{"formula": "gaseous In(C5Me5)Me2⁻", "case": "doublet, rearranged, anion of: dimethyl(pentamethylcyclopentadienyl)indium", "xc": "ωB97X-D3(BJ)", "d_min(In–C) [angstrom]": 2.200}